DFT results

pristine Ru(10-10), MoCl5 adsorbed on a full inhibitor layer of (dimethylamino)trimethylsilane (bound by SiMe3(NMe2) → SiC5H14N* + ½ H2; 2.2 per nm²), lateral cell area: 0.92 nm² by rev-vdW-DF2//r²SCAN+rVV10 (remark: not checked against measurements; its electronic state is in doubt; r2SCAN+rVV10's magnetism here may be an artefact) -> molecular adsorption energy (negative if bound) -5.16 eV
bare W(110), tricarbonyl(trimethylenemethane)ruthenium adsorbed on a full inhibitor layer of aniline (bound by aniline → C6H6N* + ½ H2; 2.7 per nm²), 1.48 nm² cell by r²SCAN+rVV10 (remark: not checked against measurements) -> molecular adsorption energy (negative if bound) -0.72 eV